[r2SCAN+D3(BJ)] Ru3Ir2Cu2Al3 (P-1, No. 2): density of states within about 0.4 eV of the Fermi level = 0.848 states/eV per atom
[DFT-PBEsol] ZrTi2VS8 (P-1, No. 2), neutral titanium-site vacancy (v(Ti)) (site 1 of 2), 36-atom supercell: density of states within about 0.4 eV of the Fermi level = 0.369 states/eV per atom, net spin moment of the cell = 0.000 μB, largest spin moment on one atom = 0.000 μB
[rSCAN] YSc2RhAl3Si2 (Amm2, No. 38): density of states within about 0.4 eV of the Fermi level = 0.316 states/eV per atom
[r2SCAN+D3(BJ)-ATM] Ti2Mo2Ru (I4/mmm, No. 139), substitutional zirconium impurity at the titanium site (ZrTi), 1 out of 10: density of states within about 0.4 eV of the Fermi level = 0.515 states/eV per atom
[optPBE-vdW] Ni3Au4 (I4/mmm, No. 139): density of states within about 0.4 eV of the Fermi level = 1.176 states/eV per atom, spin polarisation near the Fermi level = -24.09 %, largest spin moment on one atom = 0.467 μB
[DFT-HSE06] HfZr2TiN4 (P3m1, No. 156), substitutional ruthenium impurity at the zirconium site (RuZr) (site 2 of 2), 1 out of 8: density of states within about 0.4 eV of the Fermi level = 0.200 states/eV per atom
[DFT-HSE06] Hf5Te8 (C2/m, No. 12): density of states within about 0.4 eV of the Fermi level = 0.370 states/eV per atom
[HSE12] BaIr2BP (I4mm, No. 107), neutral phosphorus-site vacancy (VP), 25-atom supercell: density of states within about 0.4 eV of the Fermi level = 0.274 states/eV per atom